Calculated properties

crystal  space group  case  method  remark  result
Ti3AlN  Pm-3m  r2SCAN structure  r2SCAN meta-GGA  the lattice has imaginary phonons at 295 K in one or more functionals  G/A (ballistic) across (001) 0.366 ×10¹⁵ S/m²; G/A (ballistic) across (110) 0.356 ×10¹⁵ S/m²; G/A (ballistic) across (111) 0.361 ×10¹⁵ S/m²
ionizing collision of an electron with a free BeBr₂ molecule producing BeBr + Br⁺ + 2e  -  -  PBE0-D3(BJ)//ωB97X-D3(BJ)  not checked against measurements  thermochemical threshold at 0 K 16.47 eV
atomic N adsorbed on aminated monoclinic HfO2(001), with 3.8 bridging NH2 and 3.8 bridging OH per nm²  -  coverage 0.95 per nm², reacted: N2H2 (with NH2 from the surface, on Hf)  HSE06-D3//r²SCAN+rVV10  not checked against measurements; the surface is metastable, as it has a lower form; other products may be lower  E_ads for reactive adsorption from the gas phase (negative if exothermic) -2.85 eV
Ru2Al3  I4/mmm  Cu on Ru's site  PBEsol + defect scattering theory  not checked against measurements  direction-averaged residual resistivity per atomic percent in the dilute limit 17.5 μΩ cm per at.%
dissociation of adsorbed CH₂C(O)CHC(CH₂)O into adsorbed CH₂CCHC(CH₂)O and O on Mo(111)  -  -  harmonic transition-state theory on RPBE//rev-vdW-DF2  -  200 °C forward rate constant, log10(k/s⁻¹) 6.0; 300 °C forward rate constant, log10(k/s⁻¹) 7.3; 400 °C forward rate constant, log10(k/s⁻¹) 8.2; log₁₀(k_−1/s⁻¹), reverse step, per site with θ = 1 for each reacting adsorbate, T = 300 °C 1.4
interstitial Cu in amorphous ZnSnO₃  -  q = +1 e, averaged over the simulation cells  r2SCAN meta-GGA  a learned potential made the glass  Bader charge of Cu at the migration saddle point 0.77 e; total magnetisation at the diffusion saddle point 0 Bohr magnetons; minimum Cu–neighbour separation at the saddle point of the migration path 1.84 Å; transition-state strain energy of the glass matrix for migration 2.24 eV
the gas-phase reaction Ge(nBu)Cl3 → GeHCl3 + C4H8  -  C4H8: 1-butene  CCSD(T)//PBE0-D3(BJ)  not checked against measurements  ΔH(298 K) of reaction 134.9 kJ mol⁻¹
polar orthorhombic (Pca21) HfO₂ with Mg on 9.38% of the cation sites and compensating vacancies on 4.69% of the O sites  -  fully relaxed, one Hf₂₉Mg₃O₆₁ special quasirandom structure (SQS), single-domain, x_1 along the long axis and x_3 along P, with P referenced to fluorite  DFT (PBEsol)  not checked against measurements  stiffness coefficient C44 62 GPa; stiffness coefficient C55 60 GPa; stiffness coefficient C66 88 GPa
rupture of the silicon–oxygen bond of the low-k organosilicate model compound Si(CH₃)(OH)₂-OSiH₃ by the combined action of H₃PO₄ and H₃O⁺ in an aqueous medium  -  3 additional explicit water molecules, 1 M preassociated etchant, associative pathway  LC-ωPBE-D3(BJ)/SMD//B3LYP-D4  this method missed its lab check; the change with temperature is unreliable  log10 of the per-bond transition state theory rate in s⁻¹ at 80 °C with 1 M preformed etchant complex 0.3; log10 of the per-bond transition state theory rate in s⁻¹ at 160 °C with 1 M preformed etchant complex 0.6
non-crystalline In–Ga–Zn oxide with [In]:[Ga]:[Zn] = 5:1:3  -  O atom (bonded to 2 In and 2 Zn; 2.69 Å from the defect) at an O vacancy holding two H (charge +2; as one H on metal and a hydroxyl; the missing O was bonded to 2 In and 1 Zn; nearest metals In at 2.0 Å, In at 2.1 Å, Zn at 2.3 Å, In at 3.2 Å and Zn at 3.3 Å)  r2SCAN meta-GGA  such values missed their lab check; a learned potential made the glass  nuclear quadrupole coupling constant C_Q of ¹⁷O 3.46 MHz; asymmetry parameter η of the electric field gradient tensor 0.72
amorphous In-Ga-Zn oxide (In:Ga:Zn = 1:4:1)  -  O atom (bonded to 1 In and 2 Ga; 2.69 Å from the defect) at an O vacancy holding two H (charge 0; as two H on metals; the missing O was bonded to 3 Ga; nearest metals Ga at 1.8 Å, Ga at 2.0 Å, Ga at 2.4 Å, Ga at 2.8 Å and Zn at 3.2 Å)  HSE06 on r²SCAN geometries  such values missed their lab check; a learned potential made the glass  nuclear quadrupole coupling constant C_Q of ¹⁷O 6.05 MHz
aqueous cleavage of the Hf-O bond of Hf(OH)3-OHf(OH)3 (a cluster model of HfO2) by oxalic acid  -  3 additional explicit waters, etchant concentration 1 mol/L, via initial coordination of the entering group to the metal  B3LYP-D4/C-PCM  this method missed its lab check; rough, as its top isn't a saddle; the metal has fewer neighbors than in many solids, so may react far more easily than its film; the metal may hold too few waters; ωB97M-V's barriers on metals are below measured ones; forms with a further bridge, which can be much lower, were left out  Gibbs free energy increase at 25 °C between the two points that define the ωB97M-V barrier 50.6 kJ mol⁻¹
missing O atom near the interface of amorphous HfO₂ with amorphous InGaZn₄O₇  -  2.9 Å into the amorphous InGaZn4O7 from interface 2, total charge 0, reaction: the O vacancy + H2 → 2 H on its cations  RPBE  one path at one site in one model; the reactants have a lower arrangement; not checked against measurements  activation energy of the forward reaction 0.40 eV; reaction energy -0.77 eV
amorphous SiO₂ with 4.1 OH per 100 Å² of surface  -  triethylaluminium adsorbed, 1.45 nm² supercell  transition-state theory on ωB97M-V//r²SCAN+rVV10  not checked against measurements; one patch of a glass that a learned potential made; the slab has a lower form  Arrhenius E_des for intact molecular desorption at 250 °C 1.09 eV; common logarithm of k_des in s⁻¹ for the molecularly adsorbed species leaving intact at 150 °C 6.7; common logarithm of k_des in s⁻¹ for the molecularly adsorbed species leaving intact at 250 °C 9.2; common logarithm of k_des in s⁻¹ for the molecularly adsorbed species leaving intact at 350 °C 10.9; common logarithm of k_des in s⁻¹ for the molecularly adsorbed species leaving intact at 450 °C 12.1
wurtzite GaN  #186  complex of a vacant Ga site and a Si-on-Ga substitution, charge 0, spin 1, about C1 symmetry, nucleus: Si with 4 N at 1.70 to 1.80 Å, part of the defect, 5.15 Å from the atom with the most spin  HSE06 hybrid DFT  the ground state is unsure  integrated spin magnetization in the atom's Voronoi volume 0.000 electrons
the fourth transition state in the aqueous oxidation of the Ge-Ge bond of GeF3-GeH3 (a cluster model of germanium) by HO2⁻  -  3 further explicit waters, etchant at 1 mol/L, multistep oxidation; at this point: 2 H transfers  ωB97M-V/SMD//B3LYP-D4  -  WBI of the Ge–Ge bond to the leaving group 0.90; central Ge atomic charge (IAO) 1.46 e; IAO charge on the leaving Ge 0.29 e
VN  P-6m2  Co on N's site  r2SCAN meta-GGA  not checked against measurements  heat of solution of cobalt (references: bulk Co, N₂) 7.85 eV
La-doped, O-deficient tetragonal Hf₀.₅Zr₀.₅O₂ (P42/nmc) with La on 12.5% of cation sites and compensating vacancies on 3.12% of O sites  -  in-plane cell vectors of the polar phase's (001) plane scaled by +2% biaxial strain, own orientation of lowest energy, one special quasi-random Hf₁₄Zr₁₄La₄O₆₂ cell  HSE06 on r²SCAN+rVV10 geometries  not checked against measurements; the tetragonal cell is distorted, and is tetragonal only on average  calculated electronic band gap (counting any defect levels) 5.3 eV
polar orthorhombic (Pca21) Hf₀.₅Zr₀.₅O₂ with Y on 12.5% of the cation sites and compensating vacancies on 3.12% of the O sites  -  zero external stress, random alloy modelled by one Hf₁₄Zr₁₄Y₄O₆₂ SQS  r²SCAN+rVV10  -  crystal volume per cation-sublattice site 34.20 Å³; mean anion polar displacement (fluorite reference) 0.234 Å
missing In atom near the interface of amorphous Al₂O₃ with amorphous In₃GaZn₂O₈  -  2.3 Å into the a-In₃GaZn₂O₈ from interface 1  HSE06 hybrid DFT  one site in one model; a metastable level; the glass itself may hold the carrier; includes a wider rearrangement of the stack; this method missed its lab check  thermodynamic charge-state transition energy (-1/-2) measured from the valence band top of amorphous In₃GaZn₂O₈ 2.14 eV; thermodynamic charge-state transition energy (-2/-3) measured from the valence band top of amorphous In₃GaZn₂O₈ 1.85 eV
gas-phase dissociation SiH3Ph → SiH2Ph + H  -  -  B2GP-PLYP-D3(BJ)//ωB97X-D3(BJ)  not checked against measurements  dissociation energy at 0 K 3.78 eV
gaseous ReCl5  -  -  PBE0-D3(BJ)  -  shortest Re-Cl bond in the coordination sphere of the central atom 2.199 Å; largest Re-Cl separation between central Re and a ligand Cl 2.298 Å; IAO atomic charge at the Re center 1.23 e; q_Bader(Re), central atom 1.98 e
the gas-phase protolysis SiHCl3 + (CH3)2NNH2 → SiCl3NHN(CH3)2 + H2  -  -  r²SCAN-D4//ωB97X-D3(BJ)  -  molar reaction enthalpy ΔrH at T = 298 K -71.3 kJ mol⁻¹
the gas-phase dissociative electron attachment e⁻ + MoCl(CO)5 → Mo(CO)5⁻ + Cl  -  -  B2GP-PLYP-D3(BJ)//ωB97X-D3(BJ)  not checked against measurements  thermochemical threshold at 0 K 0.52 eV